DFT results

| compound | space group | system | method | remark | result |
|---|---|---|---|---|---|
| cubic Zn$_{4}$TeSe$_{3}$ | P$\bar{4}$3m | - | PET-OMAD-S+D3(BJ) (machine-learned potential) | - | incompressibility 64 GPa |
| cubic Y-Cu compound YCu | Pm$\bar{3}$m | - | PBE | - | electronic DOS in a window of about ±0.2 eV centered on the Fermi energy 0.598 states/eV per atom; ⟨v$_{F}$⟩ 5.730 10⁵ m/s |
| wurtzite AlP | - | (10$\bar{1}$0) facet, 16.7-Å-thick slab | PBEsol | - | CBM depth below vacuum 3.9 eV |
| monoclinic Zr-V-Ni compound ZrVNi$_{4}$ | C2/m | (100) facet, 15.5-Å-thick slab | LDA | doubtful: it includes the strain energy of another functional's geometry | specific surface energy 2.7 J m-2 |
| tetragonal calcium nitride CaN$_{2}$ | I4/mmm | (100) facet, 3.6-Å-thick slab | PBE | - | electronic DOS in a window of about ±0.2 eV centered on the Fermi energy 0.470 states/eV per atom |
| MgZnO2 | Pmc21 | (010) surface, 5.6 Å film | optB88-vdW | - | CBM depth below vacuum 3.1 eV |
| orthorhombic indium gallium aluminum phosphide InGaAlP$_{3}$ | Imm2 | neutral In vacancy (V$_\text{In}$), 30-atom host supercell, chemical potentials taken from the elemental phases | PBE | doubtful: it includes the strain energy of another functional's geometry | formation energy E$_{f}$ 3.5 eV |
| monoclinic Tl$_{2}$Ga$_{2}$SeTe$_{2}$S | Pm | - | PBEsol | - | ρ$_{calc}$ 7.033 g/cm³; ⟨d$_{NN}$⟩ 2.651 Å; unit-cell edge length a 8.109 Å; unit-cell edge length b 6.520 Å; lattice parameter c 8.170 Å; lattice angle β of the conventional cell 91.28 ° |
| tungsten sulfide WS$_{2}$ | - | sheet | HSE06 | - | calculated band gap 2.3 eV |
| monoclinic Li$_{6}$Cl$_{5}$Br | P2/m | Te dopant on a Cl site (Te$_\text{Cl}$) (site 2 of 3), 1-in-10 replacement | PW91 | doubtful: the moment doesn't fit the electron count, so bands are partly filled on this k-mesh | total magnetic moment per cell 0.778 μ_B; maximum spin magnetic moment on a single atom 0.259 μ_B |
| CaCu5-type LaNi$_{5}$ | - | - | LDA | - | electronic DOS in a window of about ±0.4 eV centered on the Fermi energy 1.058 states/eV per atom; electron spin polarization in an energy window around E$_{F}$ -27.92 %; maximum spin magnetic moment on a single atom 0.296 μ_B |
| hexagonal Ga$_{2}$SeS | P$\bar{6}$m2 | Bi dopant on a S site (Bi$_\text{S}$), 1-in-8 replacement | LDA | doubtful: it includes the strain energy of another functional's geometry | ΔE$_{sub}$ 2.5 eV |
| hexagonal scandium gold germanide ScAuGe | P6$_{3}$mc | (10$\bar{1}$0) facet, 3.7-Å-thick slab | PBEsol | - | specific surface energy 1.6 J m-2 |
| orthorhombic tungsten telluride WTe$_{2}$ | Pmn2$_{1}$ | - | PBE+D3(BJ) | - | volume 25 Å³/atom |
| trigonal copper indium oxide CuInO$_{2}$ | P3m1 | (11$\bar{2}$0) facet, 8.6-Å-thick slab | revPBE | - | electronic DOS in a window of about ±0.2 eV centered on the Fermi energy 0.637 states/eV per atom |
| MnNbAs2 | P-3m1 | (11-20) surface, 5.1 Å film | MACE-MPA-0 (machine-learned potential) | - | specific surface energy 1.3 J m-2 |
| triclinic platinum iodide PtI$_{2}$ | P$\bar{1}$ | Au dopant on a Pt site (Au$_\text{Pt}$), 1-in-12 replacement | PBEsol | - | unit-cell edge length a 6.763 Å; unit-cell edge length b 6.898 Å; lattice parameter c 8.591 Å; average distance from the dopant site to its 4 nearest neighbors 2.756 Å; volume change per atom 0.378 % |
| CdCl2-type CdBr$_{2}$ | - | sheet, 3-layer-thick film | PBE+D3 | - | VBM depth below vacuum 7.2 eV |
| tetragonal gallium aluminum antimonide GaAlSb$_{2}$ | P$\bar{4}$m2 | (100) facet, 19.6-Å-thick slab | PBEsol | - | CBM depth below vacuum 4.1 eV |
| EuGe2 | P6/mmm | - | PBE | - | net magnetization 2.3 μ_B/atom |
| monoclinic indium aluminum nitride InAl$_{2}$N$_{3}$ | Cm | - | LDA | - | mean separation ⟨d⟩ between indium and its 4 closest neighbors 2.117 Å |
| trigonal indium gallium sulfide InGa$_{3}$S$_{4}$ | P3m1 | I dopant on a S site (I$_\text{S}$) (site 3 of 4), 1-in-16 replacement | r²SCAN | doubtful: the moment doesn't fit the electron count, so bands are partly filled on this k-mesh | total magnetic moment per cell 0.810 μ_B; maximum spin magnetic moment on a single atom 0.071 μ_B |
| Zn | - | (0001) film, t ≈ 7 Å, outermost Zn atoms replaced with Hg | RPBE | - | electron work function 3.7 eV |
| orthorhombic Sb$_{4}$Se$_{3}$S$_{3}$ | Pmn2$_{1}$ | - | SevenNet-0+D3(BJ) (machine-learned potential) | - | incompressibility 25 GPa |
| hexagonal tungsten nitride WN | P6$_{3}$/mmc | (10$\bar{1}$0) facet, 9.8-Å-thick slab | PBE | - | electronic DOS in a window of about ±0.2 eV centered on the Fermi energy 0.296 states/eV per atom |
| platinum sulfide PtS$_{2}$ | - | neutral Pt vacancy (V$_\text{Pt}$) in a sheet, 36-atom simulation cell | PBE | - | thickness t measured between outermost atomic centres 2.561 Å; mean outward displacement of first-shell atoms from the defect site 0.120 Å; largest displacement magnitude among host-lattice atoms 0.121 Å |
| monoclinic silver indium iodide AgInI$_{4}$ | P2/m | - | PET-OMAD-S+D3(BJ) (machine-learned potential) | - | Hill shear modulus 10.84 GPa; Young's modulus (Voigt–Reuss–Hill average) 28.41 GPa; Poisson's ratio ν$_{H}$ in the Hill approximation 0.311 |
| orthorhombic perovskite SrZrO$_{3}$ | Pnma | (001) facet, 8.6-Å-thick slab | TPSS | doubtful: it includes the strain energy of another functional's geometry | specific surface energy 1.2 J m-2 |
| rhombohedral molybdenum tungsten carbide MoW$_{2}$C$_{3}$ | R32 | - | PBE | - | electronic DOS in a window of about ±0.4 eV centered on the Fermi energy 0.180 states/eV per atom; direction-averaged Drude plasma frequency 3.131 eV; Drude ħω_p (ab-plane component) 3.382 eV; c-axis Drude plasma frequency 2.557 eV; directionally averaged resistivity–mean free path product 25.99 10⁻¹⁶ Ω m²; bulk resistivity × MFP, basal plane 22.71 10⁻¹⁶ Ω m² |
| cubic manganese rhodium oxide MnRh$_{2}$O$_{4}$ | Fd$\bar{3}$m | neutral Mn vacancy (V$_\text{Mn}$), 28-atom simulation cell | r²SCAN | - | maximum spin magnetic moment on a single atom 4.383 μ_B |
| cubic In | Fm$\bar{3}$m | (110) facet, 10.1-Å-thick slab | LDA | doubtful | electronic DOS in a window of about ±0.2 eV centered on the Fermi energy 0.527 states/eV per atom |
| monoclinic In$_{6}$Se$_{5}$S | Cm | sheet, layer count 1 | r2SCAN+D3(BJ) | - | CBM depth below vacuum 4.2 eV |